## GaB2P3 (P3m1)
TM results
cell volume per atom: 14 Å^3/atom

## CuAg (P6_3/mmc)
DFT (LDA) results
cell volume per atom: 16 Å^3/atom